Computed values

compound & symmetry & case & method & remark & result \\
\hline
GaInN$_{6}$ScY$_{3}$ & Cm & - & PBE & - & hole mass (harmonic mean over directions) 0.562 m_e \\
Pt$_{3}$Si$_{4}$Zr & Pm & neutral platinum vacancy (VPt) (site 1 of 3), 32 atoms/cell & PBE & - & density of states within about 0.4 eV of the Fermi level 0.396 states/eV per atom \\
Al$_{3}$GaN$_{6}$Sc$_{2}$ & C2/m & - & PET-OMat-S (machine-learned potential) & - & shear modulus (Hill average) 145.2 GPa; Young's modulus (Hill average) 358.6 GPa; highest zone-centre vibration of the computed cell 684.2 cm⁻¹; energy of mixing from ScAlN2 and GaAlN2 in the R-3m structure 4.668 meV/atom \\
Al2AsP & P3m1 & (11-20) surface, 9.8 Å film & rSCAN & doubtful: it includes the strain energy of another functional's geometry & surface energy 0.8 J/m2 \\
AuSb$_{2}$Sn$_{2}$ & Aea2 & - & PBEsol & - & lowest optical phonon at the zone centre (negative if imaginary) 14.11 cm⁻¹ \\
AlO$_{4}$Ta & C2/m & (0 0 1) surface plane, 12.3 Å thin film & PBE0@PBE & - & electron affinity 2.0 eV \\
Ge$_{3}$N$_{8}$Si$_{3}$ & P-6 & oxygen replacing nitrogen (ON) (next to 3 Ge), doped with 6.25% oxygen & mBJ & doubtful & net spin moment of the cell 0.926 μB \\
Ge$_{4}$HfNi$_{4}$Pd$_{2}$V & I4mm & - & SevenNet-l3i5 (machine-learned potential) & - & shear modulus (Hill average) 28.68 GPa; Young's modulus (Hill average) 81.28 GPa; highest zone-centre vibration of the computed cell 337.4 cm⁻¹; energy of mixing from HfPdNi2Ge2 and VPdNi2Ge2 in the P4mm structure 10.31 meV/atom \\